First-principles data

Crystal & Space group & Functional & Shear modulus (Hill average) [GPa] & Young's modulus (Hill average) [GPa] & Elastic constant C11 [GPa] & Elastic constant C12 [GPa] & Elastic constant C13 [GPa] & Elastic constant C33 [GPa] \\
\hline
TiSi4C5 & P3m1 & SevenNet-0 (machine-learned potential) & 89.86 & 235.0 & 353.8 & 143.4 & 115.8 & 376.1 \\